First-principles data

LAK with a full core hole on r2SCAN geometries gives an O atom (neighbours Ga at 1.82 Å (which has 4 O), Zn at 1.91 Å (4 O), In at 2.18 Å (6 O)) in amorphous mixed oxide of indium, gallium and zinc in the atomic proportions 2:1:1 (defect-free, quenched sample 3, 1 eV broadening, energy scale calibrated to ZnO's measured peak) (remark: not checked against measurements; a learned potential made the glass) a peak cross-section of the O K-edge absorption (1st of 3 peaks) of 0.85 Mb, a peak cross-section of the O K-edge absorption (2nd of 3 peaks) of 0.88 Mb and a peak cross-section of the O K-edge absorption (3rd of 3 peaks) of 0.40 Mb. PBEsol on r2SCAN geometries predicts that an extra Rh atom in hydrogenated amorphous silicon carbonitride (SiCN:H) with 39% H (charge -1, Fermi level at mid-gap, mean over cells' lowest sites) (remark: not checked against measurements; the glass is a bond-switching model) has a solution energy (against bulk Rh) of 1.68 eV and a solution energy (against a free Rh atom) of -5.00 eV. HSE06 gives MgZr2 in R-3m (r2SCAN structure) a product ρλ of resistivity and mean free path (constant mean free path, along a) of 14.9 ×10⁻¹⁶ Ω m², a product ρλ of resistivity and mean free path (constant mean free path, along c) of 122 ×10⁻¹⁶ Ω m² and a product ρλ of resistivity and mean free path (constant mean free path, from the conductivity's mean over directions) of 21.1 ×10⁻¹⁶ Ω m². r2SCAN predicts that an In atom (bonded to 5 O and 1 H; to 5 O without the defect; 2.10 Å from the defect) at an O vacancy holding one H (charge +1; as H on metal; the missing O was bonded to 3 In and 1 Zn; nearest metals Zn at 1.9 Å, In at 2.1 Å, In at 2.2 Å, In at 2.4 Å and In at 3.6 Å) in amorphous mixed oxide of indium, gallium and zinc in the atomic proportions 4:1:1 (remark: not checked against measurements; a learned potential made the glass; without the cell's charged background, about 0.2 eV higher per unit of positive charge; with the core hole its sign may differ) has an initial-state In 1s binding-energy shift (relative to its element's mean in the defect-free film) of 0.54 eV and an initial-state In 1s binding-energy shift (relative to the same atom without the defect) of 0.34 eV. HSE06 predicts that an oxygen interstitial in beta-Ga2O3 in C2/m (charge +1, spin 1/2, about C1 symmetry, nucleus: Ga with 4 O at 1.79 to 2.05 Å, 2.39 Å from the atom with the most spin) has a quadrupole coupling eQVzz/h of ⁶⁹Ga of 77.3 MHz, a field-gradient asymmetry η of 0.18, a net spin on the atom (in its Voronoi cell) of -0.002 electrons, a net s spin on the atom (in its PAW sphere) of -0.001 electrons and a net p spin on the atom (in its PAW sphere) of -0.002 electrons. PBEsol predicts that S on O's site next to a vacancy of O in HfO2 in Pca21 (in the lowest form on its migration path) (remark: a rival form or path lies close; not checked against measurements) has a relaxation volume (charge +2, Fermi level at the valence band top) of 11.7 Å³ and a relaxation volume (charge +2, Fermi level at the conduction band bottom) of 15.3 Å³. PBE0-D3(BJ) on r2SCAN+rVV10 geometries predicts that the reaction Si-O + HCl → Si-Cl + H-O of one molecule with one Si-O bond in organosilicate glass (SiCOH) with one methyl group to each Si (modelled as Si22C22O33H66) (at one 1.63 Å bond picked as typical, with the attacked Si bonded to 3 O and 1 C, and the leaving O to 2 Si at an angle of 145° to the bond) (remark: barely checked against measurements; the glass is a bond-switching model; probably about 0.2 eV too low, to judge by coupled cluster on molecules) has a transition-state energy (relative to the free gas and the empty glass) of 1.33 eV and an activation barrier (from the molecule's lowest state beside the bond) of 1.82 eV. optB88-vdW//rev-vdW-DF2 predicts that the surface step CCCH2O* + O* → CCCHO* + OH* on the (111) face of copper (remark: the same calculation in rev-vdW-DF2 missed its lab check) has an activation barrier from the separately adsorbed reactants of 0.81 eV. HSE06 predicts that monoclinic La:ZrO2 (space group P21/c) with 12.5% La on the cation sublattice, 3.12% compensating vacancies on the O sublattice and sequential dopant filling of adjacent cation layers perpendicular to the polar phase's c axis (stress-free, Zr28La4O62 cell) (remark: not checked against measurements) has a calculated band gap (counting any defect levels) of 5.33 eV. r2SCAN ΔSCF on r2SCAN+rVV10 geometries gives a surface W atom (bonded to 10 W, and to Cl of the adsorbate; level with the adsorbate-free surface's top heavy atom; one of 8 alike) beside the adsorbed product of the step MoCl4* → MoCl3* + Cl* (earlier: MoCl5 dissociates at its bond to Cl) on clean W(110) surface (coverage 0.88 per nm²) (remark: its lab check passed, but had no case like this; the product may have lower forms) a core-level W 4f7/2 binding energy (from the Fermi level, calibrated to one measured line) of 31.19 eV, a core-level W 4f7/2 binding-energy shift (relative to the substrate's own line) of -0.21 eV, an initial-state part of the W 4f7/2 shift (relative to the substrate's own line) of -0.02 eV and a final-state (screening) part of the W 4f7/2 shift (relative to the substrate's own line) of -0.19 eV. ωB97M-V/C-PCM//B3LYP-D4 with no outer waters gives the aqueous equilibrium [Ag(NH3)(H2O)3]⁺ + NH3 ⇌ [Ag(NH3)2]⁺ + 3 H2O (remark: the same calculation in ωB97M-V/SMD missed its lab check) a log10 of the binding constant at 25 °C of 7.1. r2SCAN predicts that an In atom (bonded to 5 O; 3.53 Å from the defect) at an O vacancy (charge 0; the missing O was bonded to 3 In; nearest metals In at 1.5 Å, In at 1.9 Å, In at 2.6 Å, In at 3.0 Å and In at 3.5 Å) in amorphous mixed oxide of indium, gallium and zinc in the atomic proportions 10:1:1 (remark: not checked against measurements; a learned potential made the glass; with the core hole its sign may differ) has an initial-state In 1s binding-energy shift (relative to its element's mean in the defect-free film) of -0.23 eV and an initial-state In 1s binding-energy shift (relative to the same atom without the defect) of 0.33 eV. r2SCAN+rVV10 gives a short-circuited Ag(001)/KNbO3(001)/Ag(001) capacitor with a tetragonal P4mm film (16 cation planes thick, ending in NbO2 below and KO above, fcc Ag strained to fit the film, abrupt single-domain model, polarized toward the top interface, planes counted from the interface that the polarization points away from) (remark: not checked against measurements) a mean cation Bader charge in cation plane 1 of 2.68 e, a mean cation Bader charge in cation plane 2 of 0.84 e, a mean cation Bader charge in cation plane 3 of 2.80 e, a mean cation Bader charge in cation plane 4 of 0.83 e, a mean cation Bader charge in cation plane 5 of 2.82 e and a mean cation Bader charge in cation plane 6 of 0.83 e. HISS gives indium on the zirconium site in monoclinic O2Zr in P2_1/c (net spin 1 μB at charge 0 and 0 μB at charge -1) (remark: the same atoms are lower as another defect; such values missed their lab check) an effective phonon energy (charge 0, along the 0/-1 configuration coordinate) of 34 meV, a relaxation energy (charge -1, from the geometry of charge 0) of 1.57 eV, a Huang Rhys factor (charge -1, from the geometry of charge 0) of 38, an effective phonon energy (charge -1, along the 0/-1 configuration coordinate) of 37 meV and an emission width at 0 K (electron capture at charge 0) of 0.63 eV. PBEsol + defect scattering theory gives S on Si's site in TiSi2 in Fddd (with a the shortest axis and c the longest) (remark: not checked against measurements) a residual resistivity in the dilute limit (averaged over directions) of 4.79 μΩ cm per at.%. r2SCAN predicts that an O atom (bonded to 3 In and 1 Ga; 2.80 Å from the defect) at an O vacancy holding one H (charge +1; as H on metal; the missing O was bonded to 2 In, 1 Ga and 1 Zn; nearest metals In at 2.0 Å, In at 2.2 Å, Ga at 2.3 Å, Zn at 2.9 Å and Ga at 3.3 Å) in amorphous mixed oxide of indium, gallium and zinc in the atomic proportions 3:1:2 (remark: such values missed their lab check; a learned potential made the glass) has a quadrupole coupling C_Q of ¹⁷O of -2.69 MHz and a field-gradient asymmetry η of 0.19.